Calculated properties

Compound, Space group, Functional, Result
TiMo6, R-3m, r2SCAN, interband ε2 at 3 eV 22; interband ε2 at 5 eV 18
Ti3VO8, C222, r2SCAN+U, effective hole mass along the crystallographic c axis 3.8 m0; mh* (∥ a) 6.2 m0